| Compound | Symmetry | System | Theory | Remark | Result |
|---|---|---|---|---|---|
| IGZO | P2/m | N_O–V_In center, Ga and Zn ordered in rows, charge 0, spin 1, on the In site with 6 O at a mean 2.19 Å and the O site with 1 Ga and 3 In at a mean 2.15 Å, about C1 symmetry, nucleus: O with 1 Zn at 2.02 Å and 3 In at 2.13 to 2.17 Å, 2.97 Å from the atom with the most spin | r²SCAN on HSE06 geometries | in a test radical the isotropic part was over 25% off the all-electron value | Fermi contact hyperfine coupling a_iso of ¹⁷O -9.08 MHz; ¹⁷O anisotropic HFCC A_aniso (A∥ = A_iso + 2A_aniso) -1.96 MHz |
| α-cristobalite SiO2 (101) with silanol number αOH = 4.9 nm⁻² (single silanols) | - | surface O atom (bonded to Si, and to Hf of the adsorbate; 0.4 Å below the adsorbate-free surface's top heavy atom) beside the adsorbed product of the step Hf-O-H* + AlMe3 → Hf-O-AlMe2* + CH4 (earlier: HfCl4 binds at O-H and loses Cl as HCl, then H2O replaces the grafted group's Cl with OH, releasing HCl (three times)), coverage 0.61 per nm² | HSE06 ΔSCF on r²SCAN+rVV10 geometries | its lab check passed, but had no case like this; the product may have lower forms | O 1s XPS peak position on a binding-energy scale zeroed at the adsorbate-free surface's vacuum level and calibrated with one measured line 537.32 eV; O 1s chemical shift referenced to the substrate's own O 1s line -0.64 eV |